First-principles data

With r2SCAN+rVV10 on rev-vdW-DF2 geometries, we obtain for an ordered monolayer of the thiol C18H38S (R-SH → RS* + ½ H2, R = octadecyl) on bare (100)-oriented copper surface (Γ = 5.26 molecules nm⁻², 2/cell) (remark: not checked against measurements) a work function of the unfunctionalized surface of 4.66 eV.
With optB88-vdW on rev-vdW-DF2 geometries, we obtain for an ordered monolayer of the carboxylic acid C13H23F3O2 (R-COOH → RCOO* + ½ H2, R = 12,12,12-trifluorododecyl) on bare (110)-oriented molybdenum surface (Γ = 4.09 molecules nm⁻², 2/cell) (remark: not checked against measurements; noisy by about 0.05 eV) a work function of the unfunctionalized surface of 4.85 eV.